Calculated properties

Calculations on an added chlorine atom in amorphous Ta50Si20N30 (mean over cells, without zero-point energy) with PBEsol on rescaled r²SCAN geometries (remark: not checked against measurements; a site's energy may be too low, if the glass itself settled; a most stable site has a host atom moved to another place, and a lower one may have been missed; the glass itself settled at a site, which makes this unsure; a learned potential made the glass) yield a solution energy per atom at the energetically most favourable site, relative to Cl2(g) of -0.23 eV.
With HSE06, we obtain for the zinc–germanium complex (Zn_Al–Ge_Al) in sapphire (Al2O3) (charge +1, spin 1/2, about C1 symmetry, nucleus: O with 3 Al at 1.87 to 1.94 Å and 1 Zn at 2.08 Å, 2.58 Å from the atom with the most spin) an atomic p spin population ρ_p (PAW sphere) of 0.185 electrons.
Calculations on the clean TaC(100) surface with an adsorbed Al_6 cluster (lowest form found, unreacted with the surface) with PBEsol (remark: the same calculation in r2SCAN+rVV10 missed its lab check) yield an energy gain per atom on clustering of isolated adatoms (positive if clustering is favorable) of 0.36 eV, an E/atom above the bulk metal of 0.07 eV, an energy released per atom on forming the adsorbed cluster from free gas-phase atoms (positive if exothermic) of 3.74 eV, an E_frag (4 + 2 atoms, fragments adsorbed) of 0.23 eV and an E_frag (3 + 3 atoms, fragments adsorbed) of 0.47 eV.
With r²SCAN+rVV10, we obtain for a shorted capacitor with a tetragonal BaTiO3 (001) ferroelectric layer (P4mm) on SrRuO3(001) with SrO termination and under Pt(001) (17 cation planes thick, ending in TiO2, cubic perovskite SrRuO3 and fcc Pt strained to fit the film, abrupt single-domain model, polarized away from the top interface, reached by spontaneous reversal from the opposite polarity, at the interface that the polarization points away from) (remark: not checked against measurements) an areal number density of film O to electrode Pt contacts of 12.7 per nm², a shortest distance from a film oxygen atom to an electrode platinum atom of 2.11 Å, an average O(film)–Pt(electrode) contact distance of 2.11 Å, an areal number density of film Ti to electrode Pt contacts of 25.4 per nm², a shortest distance from a film titanium atom to an electrode platinum atom of 2.93 Å and an average Ti(film)–Pt(electrode) contact distance of 2.93 Å.
With RPBE, we obtain for an ordered alloy with Cu on 1 of 8 Ti sites in TiN [Fm-3m, no. 225] (neutral Ti7CuN8 cell of symmetry R3m, in tension along [100], other stresses relaxed) (remark: not checked against measurements; the cell distorts with no load, and only one orientation of that was followed; earlier instabilities weren't tested; the pure host has one before its peak) an ideal strength in tension (first peak of the true stress vs. strain curve) of 14.8 GPa, an engineering tensile strain at peak stress of 8.2 % and a solute-induced relative change in the host's ideal strength in tension of -47.9 %.
With HSE06, we obtain for N on Si's site with added H near the interface of Si4O5N2 on Si(001) (7.3 Å into the Si from interface 1) (remark: one site in one model; this method missed its lab check) a Fermi contact coupling of 29Si at the atom carrying the most spin, charge state +1 of -96.2 MHz.
With r²SCAN, we obtain for yttrium in place of an tantalum atom in amorphous Ta40W35Si25 (mean over sites) (remark: not checked against measurements; a learned potential made the glass; only 2 sites gave a value) an E_sub (vs. bulk Y and bulk Ta) of 1.49 eV.
Calculations on an N atom (in C8H19N2Ta; bonded to 2 C and Ta) of the adsorbed product of the step O-H* + O-Ta(NtBu)(NEt2)2* → (O)2Ta(NtBu)(NEt2)* + HNEt2 (earlier: Ta(NtBu)(NEt2)3 binds at O-H and loses NEt2 as HNEt2) on amorphous Ta2O5 with a surface OH density of 4.7 nm⁻² (coverage 0.79 per nm²) with HSE06 ΔSCF on r²SCAN+rVV10 geometries (remark: not checked against measurements; one small patch, and a learned potential made the glass; the surface is metastable, as it has a lower form; the product may have lower forms) yield a N 1s chemical shift referenced to N bonded to 2 C and Ta in gaseous tert-butylimidotris(diethylamido)tantalum of -0.38 eV.
Calculations on an N atom (bonded to 2 C and Zr, and to Cu of the surface; one of 2 alike) of intact adsorbed Zr(NMe2)4 on bare Cu(111) surface (coverage 0.67 per nm²) with PBEsol ΔSCF on r²SCAN+rVV10 geometries (remark: its lab check passed, but had no case like this) yield a N 1s BE (vs. E_F, one-point calibration to experiment) of 398.35 eV.
Calculations on the germanium–carbon complex (Ge_Si–C_Si) in beta-Si3N4 [P63/m, no. 176] (net spin 0 μB at charge 0 and 1 μB at charge -1, in a metastable form at charge 0) with r²SCAN (remark: such energies were too low in their lab check) yield a vertical excitation energy from the defect level to the CBM, initial charge state -1 of 2.99 eV and a vertical emission energy for radiative hole capture at charge state -1 of 2.00 eV.
Calculations on the sodium–nitrogen complex (Na_Mg–N_O) in MgO (charge +1, spin 1/2, about Cs symmetry, nucleus: O with 1 N at 1.46 Å and 4 Mg at 2.01 to 2.26 Å, 1.46 Å from the atom with the most spin) with HSE06 (remark: this charge is never the stable one) yield a ¹⁷O principal hyperfine coupling constant (smallest in magnitude) of 7.59 MHz, an oxygen-17 hyperfine interaction tensor eigenvalue with the middle absolute value of 11.7 MHz, a largest-magnitude principal value of the ¹⁷O hyperfine tensor of -55.4 MHz and a core spin-polarisation contribution to A_iso(¹⁷O) of 15.1 MHz.
With r²SCAN-D4/SMD//B3LYP-D4, we obtain for the aqueous cleavage of the Si-N bond of Si(OPO(OH)2)(OH)2-NHSiH3 (a cluster model of nitride in phosphoric acid) by two HF (3 further explicit waters, etchant at 1 mol/L, its parts already together, an alternative to the lowest path found, associative path) (remark: this method missed its lab check; ωB97M-V's Si-N barriers are far below those from measured etch rates) a Gibbs free energy barrier at 25 °C (largest rise from the reactants or any preceding minimum) of 23.3 kJ/mol.
With LAK on r²SCAN geometries, we obtain for a Zn atom (bonded to 4 O at 1.96 to 2.12 Å) (the lower in coupling of 2 such) in non-crystalline Ga-Zn oxide of metal composition Ga:Zn = 1:5 (defect-free, quenched sample 4) (remark: such values missed their lab check; a learned potential made the glass) a ⁶⁷Zn NMR quadrupolar coupling parameter C_Q of 22.4 MHz.
Calculations on Ta(NtBu)(NEt2)3 adsorbed on chlorinated rutile TiO2(110), with 2.6 terminal Cl and 2.6 bridging Cl per nm² (coverage 0.44 per nm², intact) with r²SCAN+rVV10 (remark: the gap nearly closes, so it's sensitive to the cell and method) yield a net charge of the adsorbed species by Bader partitioning of 0.56 e, a shift in the local vacuum level above the surface upon adsorption of -1.42 eV and a magnitude of the net Hirshfeld spin moment on the adsorbate of 0.56 μ_B.
Calculations on an O atom (bonded to 1 Ga at 1.88 Å, 2 Zn at 1.95 to 2.05 Å and 1 In at 2.31 Å; 5.3 Å from the defect's centre; 6.9 Å into the amorphous In3GaZn2O8 from the other interface) at an O vacancy with added 2 F (charge 0; 6.6 Å into the amorphous In3GaZn2O8 from the interface) in a stack of non-crystalline Al2O3 layer over a non-crystalline In3GaZn2O8 underlayer with HSE06 ΔSCF (remark: atoms' shifts narrowly missed their lab check; one small model of the interface; includes a wider rearrangement of the stack) yield an O 1s core-level shift with respect to the mean binding energy in the interior of a-In3GaZn2O8 without the defect of 1.18 eV.
With HISS, we obtain for an interstitial carbon atom in GaAs (net spin 2 μB at charge 0 and 1 μB at charge -1) (remark: the spin is unsure) a generalised configuration coordinate offset ΔQ between the 0 and -1 charge states of 6.13 amu^½ Å and a maximum atomic displacement between charge states 0 and -1 of 0.62 Å.
With PBEsol on r²SCAN+rVV10 geometries, we obtain for wurtzite Al0.67Sc0.33N(0001) grown on W(110) and capped with Al(111), under short-circuit conditions (8 cation planes thick, ordered alloy with zigzag chains of the rarer cation, bcc W and fcc Al strained to fit the film, abrupt single-domain model, polarized away from the top interface) (remark: not checked against measurements; an electrode reconstructed) an out-of-plane electric field E_z inside the film (negative if antiparallel to P) of 2.6 MV/cm.
With HISS, we obtain for Cl on C's site next to interstitial C in 4H-SiC [P63mc] (on the hexagonal site of C, net spin 0 μB at charge +1 and 1 μB at charge 0, in a metastable form at charge +1) (remark: it has rearranged away from the named sites) a generalised configuration coordinate offset ΔQ between the +1 and 0 charge states of 1.04 amu^½ Å and a maximum atomic displacement between charge states +1 and 0 of 0.14 Å.
Calculations on a C atom (bonded to 2 H, O and C) of intact adsorbed SiMe3(OEt) on hydroxylated monoclinic ZrO2(-111), with 4.5 bridging OH per nm² (coverage 0.75 per nm²) with r²SCAN ΔSCF on r²SCAN+rVV10 geometries (remark: its lab check passed, but had no case like this; a bond of the surface opens) yield a C 1s binding energy (referenced to the vacuum level of the adsorbate-free surface, calibrated to one measured line) of 291.82 eV.
Calculations on an O atom (bonded to 3 Al at 1.73 to 2.15 Å; 4.5 Å from the defect's centre; 3.4 Å into the amorphous Al2O3 from the interface) at an O vacancy (charge 0; 2.6 Å into the amorphous Al2O3 from the interface) in a stack of Al2O3 (amorphous) on Ga2O3(-201) (β phase) with r²SCAN ΔSCF on HSE06 geometries (remark: atoms' shifts narrowly missed their lab check; one small model of the interface; the glass has partly ordered; includes this model's interface dipole) yield a core-level O 1s binding-energy shift relative to the mean line inside the β-Ga2O3 without the defect of -0.04 eV.
Calculations on the Rh_Ti defect 5.1 Å beneath the Si/Ti-terminated (0001) surface of Ti5Si3 with BEEF-vdW on rescaled rev-vdW-DF2 geometries (remark: the same calculation in rev-vdW-DF2 missed its lab check on pure metals) yield a substitution energy E_sub (Rh on the Ti site, elemental solid reference states) of 0.35 eV.
Calculations on the reaction MoO2Cl2 → MoO2Cl* + Cl* (dissociative adsorption) on bare Ge(100), with buckled dimers (p(2×2)) (1.28 nm² cell) with HSE06-D3(BJ)//r²SCAN+rVV10 (remark: not checked against measurements; its electronic state is in doubt) yield an E_rxn (product vs. separated reactants) of -2.08 eV.
With HSE06, we obtain for In on Ga's site next to a vacancy of N in wurtzite GaN [P63mc] (charge 0, spin 1/2, about Cs symmetry) a sum of Ga atomic spin populations of 0.57 electrons, a sum of In atomic spin populations of 0.08 electrons and a sum of N atomic spin populations of 0.35 electrons.
Calculations on an O atom (neighbours In at 2.18 Å (which has 6 O), In at 2.19 Å (5 O), In at 2.21 Å (5 O), In at 2.36 Å (5 O); 3.35 Å from the defect) at an O vacancy holding one H (charge +1; as H on metal; the missing O was bonded to 1 In and 2 Zn; nearest metals Zn at 1.8 Å, Zn at 1.9 Å, In at 2.0 Å, In at 3.2 Å and In at 3.7 Å) in amorphous In-Zn oxide (In:Zn = 5:1) with HSE06 on r²SCAN geometries (remark: such values missed their lab check; a learned potential made the glass; the sign means little, as η is near 1) yield a C_Q (e²qQ/h) of ¹⁷O of 2.02 MHz and a quadrupolar asymmetry parameter η_Q of 0.96.
With r²SCAN-D4//ωB97X-D3(BJ), we obtain for the gas-phase dissociative ionization e⁻ + BMe3(OMe2) → BMe3⁺ + Me2O + 2 e⁻ (remark: not checked against measurements) a thermochemical threshold at 0 K of 9.62 eV.
Calculations on the transition state of the gas-phase silylation NbI5 + SiHCl3 → Nb(SiCl3)I4 + HI (singlet path) with ωB97X-D3(BJ) yield an imag. freq. (abs. value) of 64 1/cm, a length of the extra niobium-chlorine bond connecting the two reaction partners of 3.28 Å, a Nb-Cl Mayer bond order (extra bond between the reactants) of 0.15 and a sum of Hirshfeld atomic charges Σq over the fragment from reactant 1 of 0.11 e.
Calculations on a C atom (bonded to 3 H and C; one of 3 alike) of intact adsorbed dicobalt hexacarbonyl tert-butylacetylene on OH-terminated m-HfO2(-111) (terminal OH: 2.3 nm⁻², bridging OH: 2.3 nm⁻²) (coverage 0.76 per nm²) with HSE06 ΔSCF on r²SCAN+rVV10 geometries (remark: not checked against measurements; less sure, as electrons probably drifted into a level that the hole pulls down) yield a core-level C 1s binding-energy shift (relative to C bonded to 3 H and C in gaseous CCTBA) of -0.03 eV.
With RPBE//r²SCAN+rVV10, we obtain for the reaction SiH3* → SiH2* + H* (further dissociation; following SiH3(NiPr2) → SiH3* + NiPr2*; the grafted Si is bonded to one O of the surface) on bare (10-10) surface of wurtzite ZnO (1.34 nm² cell) (remark: not checked against measurements) a forward activation energy of 0.56 eV and a reverse activation energy of 0.66 eV.
With DD-PBE0, we obtain for amorphous indium tin zinc oxide (In:Sn:Zn = 3:1:2 in atomic ratio) with interstitial hydrogen (Fermi level at the conduction band minimum, against ½H2) (remark: a learned potential made the glass; not checked against measurements; some of its traps are shallow in r2SCAN, and may ionise in a larger cell) a formation energy standard deviation among defect sites, charge -1 of 0.24 eV.
With CCSD(T)//ωB97X-D3(BJ), we obtain for electron ionization of gaseous Co(CO)(NO)(N2) with neutral loss of Co(CO)(N2) to leave NO⁺ and 2 free electrons (remark: not checked against measurements; some of this molecule's thresholds have a large triples correction) a thermochemical threshold at 0 K of 10.81 eV.
Calculations on the decomposition of adsorbed Ir(acac)3 to adsorbed Ir(acac)2 and adsorbed acetylacetonate on the iridium (111) surface precovered with 7.4 silicon atoms per square nanometer (1.61 nm² cell, acac: acetylacetonate) with rev-vdW-DF2 (remark: this method missed its lab check on clean surfaces' barriers; DFT didn't follow the whole path) yield a transition-state energy relative to the adsorbed reactant of 1.41 eV and a transition-state energy relative to the gas-phase reactant of -0.73 eV.
With HSE06, we obtain for near-interface Al vacancy in Al2O3/Al0.25Ga0.75N(0001) (6.0 Å into the Al0.25Ga0.75N from interface 1, the Ga face, (0001), of Al0.25Ga0.75N against Al2O3, at a site bonded to 4 N) (remark: one site in one model; the defect moves or rebonds away from this site) a total spin moment in charge state +2 of 1 μ_B, a nearest N–N spacing across the vacancy for q = +2 of 1.43 Å and a Hirshfeld spin moment of the N atom carrying the most spin, charge state +2 of 0.59 μ_B.